With PW91, we obtain for B2 CoAl (Pm-3m, #221) (at 12 GPa) a V/N of 11 Å³/atom.

With DFT (PBEsol), we obtain for α-Cr2O3 (-0.5% biaxial strain in the (11-20) plane) a net magnetic moment μ of 0.0 μB/atom.

With DFT (PBE), we obtain for Gd2CuO4 (I4/mmm, #139) (-1% uniaxial strain along [001]) a mean lateral strain ε_lat of 0.135 %.

Calculations on HfTaCN (R3m, #160) with r2SCAN meta-GGA yield a density of 14.02 g/cm³, an average nearest-neighbour interatomic distance of 2.229 Å, an a-axis length of 3.178 Å, a lattice constant c of 15.66 Å and an average of the 6 shortest interatomic distances from the Ta site of 2.237 Å.

Calculations on MnP-type ZrTe (Pnma, #62) (+0.5% uniaxial strain along [100]) with DFT (PBEsol) yield a calculated VBM–CBM gap of 0.0 eV.

Calculations on Ti2Pd3 (Cmcm, #63) with r2SCAN meta-GGA yield an average DOS within approximately ±0.2 eV of the Fermi level of 0.679 states/eV per atom.

Calculations on rock-salt LiCl (-2% biaxial strain in the (110) plane) with DFT-LDA yield a lowest ω_opt(Γ) (< 0 if imaginary) of 232.0 cm-1.

Calculations on Ga2SeTe2 (R-3m, #166) with DFT-LDA yield an average DOS within approximately ±0.2 eV of the Fermi level of 0.423 states/eV per atom.

Calculations on MgZnF4 (Cmmm, #65) (-1.6% uniaxial strain along [010]) with DFT-LDA (remark: without LO-TO splitting) yield an ω_max(Γ) of 545 cm-1.

Calculations on Na2Pb2Cl3I3 (P-4m2, #115) (at 0.5 GPa) with DFT (PBE) yield a V/N of 42 Å³/atom.

With DFT (PBEsol), we obtain for NaTaN2 (R-3m, #166) (+1.5% biaxial strain in the (0001) plane) (remark: without LO-TO splitting) an ω_max(Γ) of 648 cm-1.

Calculations on a 2D sheet of FeBr2 with optB88-vdW (remark: doubtful) yield an average DOS within approximately ±0.2 eV of the Fermi level of 1.020 states/eV per atom.

With MACE-MPA-0 (machine-learned potential), we obtain for VPtNi (Imm2, #44) (+1% uniaxial strain along [100]) an elastic strain energy of 0.997 meV atom⁻¹ and a σ_uniaxial (tensile > 0) of 2.361 GPa.

Calculations on Li2SnWO6 (R3) with r2SCAN meta-GGA yield a ΔHf of -2.2 eV atom⁻¹.

Calculations on a sheet of Sb2SeTe2 (-0.5% biaxial strain in its plane) with SevenNet-l3i5 (machine-learned potential) yield a lowest ω_opt(Γ) (< 0 if imaginary) of 31.06 cm-1.

With DFT (PBEsol), we obtain for SrHfO3 (P4/mbm, #127) (-3% biaxial strain in the (110) plane) a V/N of 13 Å³/atom.

With r2SCAN meta-GGA, we obtain for bcc Ti an average DOS within approximately ±0.2 eV of the Fermi level of 2.206 states/eV per atom and an average Fermi velocity of 2.962 10⁵ m/s.

With DFT (PBEsol), we obtain for CdZn2Se3 (P63mc) a V/N of 24 Å³/atom.

Calculations on GeSiC2 (P63mc, #186) with DFT (PBE) yield a V/N of 11 Å³/atom.

With PET-OMat-S (machine-learned potential), we obtain for HfCrN2 (P-6m2, #187) a bulk modulus B0 of 287 GPa.

Calculations on MnFe2Ni3 (Pmma, #51) (-0.75% uniaxial strain along [001]) with DFT (PBE) yield an average DOS within approximately ±0.4 eV of the Fermi level of 0.981 states/eV per atom, an electron spin polarization in an energy window around EF of -25.41 %, a largest atomic spin magnetic moment of 3.083 μ_B, an elastic strain energy of -0.413 meV atom⁻¹ and a σ_uniaxial (tensile > 0) of 0.655 GPa.

With PBE+D3(BJ), we obtain for Ga4TeSe2S (R3m) an electron effective mass of 0.12 m0.

With rigid-ion Morse (force field), we obtain for MgZn4O5 (Imm2, #44) (+2.4% uniaxial strain along [010], other dimensions held) an elastic strain energy of 4.427 meV atom⁻¹ and a σ_uniaxial (tensile > 0) of 4.951 GPa.

With r2SCAN meta-GGA, we obtain for Co3Fe (Pm-3m, #221) an average DOS within approximately ±0.2 eV of the Fermi level of 0.586 states/eV per atom, an average Fermi velocity of 4.739 10⁵ m/s, an electron spin polarization in an energy window around EF of -57.88 % and a largest atomic spin magnetic moment of 2.870 μ_B.